Computed values

crystal  space group  case  functional  cell volume per atom [Å^3/atom]
SrLu2S2H4  I4/mmm  -0.5% [100] uniaxial strain  r²SCAN+D3(BJ)  14